Simulation summary

## Ba$_{2}$SrUO$_{6}$ (R$\bar{3}$)
GGA-PBEsol results
formation energy: -3.13 eV per atom
lab value: Ba2SrUO6 (perovskite type): formation enthalpy -3257.3 kJ/mol (298.15 K, solution calorimetry)

## OsReO$_{6}$ (Fm$\bar{3}$m)
r²SCAN results
formation energy: -1.43 eV per atom

## La$_{3}$Y$_{2}$C (P6$_{3}$/mmc)
GGA-PBEsol results
formation energy: -0.14 eV per atom

## PtI$_{2}$Br$_{2}$ (Cmmm)
rev-vdW-DF2 results
formation energy: -0.11 eV per atom

## Cs$_{3}$Na$_{2}$TaO$_{5}$ (P$\bar{1}$)
r²SCAN results
formation energy: -2.10 eV per atom

## Ti$_{3}$In$_{4}$ (I4/mmm)
r²SCAN results
formation energy: -0.17 eV per atom

## half-Heusler HfIrSb
r2SCAN+rVV10 results
formation energy: -1.03 eV per atom

## Pt$_{2}$OsS$_{6}$ (C2/m)
r²SCAN results
formation energy: -0.31 eV per atom